Task: estimate the SevenNet-l3i5 (machine-learned potential) result for ZrMoN2 (P-3m1).
Answer: elastic stiffness constant C44 110.3 GPa, Poisson's ratio (Hill) 0.380, speed of sound (longitudinal, polycrystalline) 7.586 km/s, polycrystalline shear wave velocity 3.343 km/s and θD^el 499.0 K

Q: What does SevenNet-l3i5 (machine-learned potential) give for Ni3SSe2 (P3m1)?
A: The elastic stiffness constant C44 is 10.08 GPa.

Task: estimate the PET-OMat-S+D3(BJ) (machine-learned potential) result for SnSSe (P3m1) (on the lattice of GeSSe).
Answer: elastic stiffness constant C44 8.18 GPa and Poisson's ratio (Hill) 0.327

Task: estimate the PET-OMat-S (machine-learned potential) result for Ir3Ni3GeSi2 (P-6, hexagonal).
Answer: elastic stiffness constant C44 99.98 GPa

Q: What does PBE give for CeCuSiH (P-3m1, trigonal) (remark: doubtful)?
A: The elastic stiffness constant C44 is 76.61 GPa, the Poisson's ratio (Hill) is 0.208, the speed of sound (longitudinal, polycrystalline) is 5.339 km/s, the polycrystalline shear wave velocity is 3.241 km/s and the θD^el is 431.9 K.

Q: What does LDA give for GaAlNP (P3m1) (remark: doubtful)?
A: The elastic stiffness constant C44 is 55.93 GPa, the Poisson's ratio (Hill) is 0.290, the Vickers hardness (empirical model) is 8.999 GPa, the speed of sound (longitudinal, polycrystalline) is 7.112 km/s, the polycrystalline shear wave velocity is 3.869 km/s and the θD^el is 523.7 K.

Q: What does PET-MAD-S 1.6 (machine-learned potential) give for GaAlBAs3 (P3m1)?
A: The elastic stiffness constant C44 is 45.61 GPa.

Q: What does SevenNet-0+D3(BJ) (machine-learned potential) give for MnCl2 (manganese(II) chloride) (P42/nmc, tetragonal) (fixed ZnCl2 cell)?
A: The elastic stiffness constant C44 is 6.55 GPa and the Poisson's ratio (Hill) is 0.418.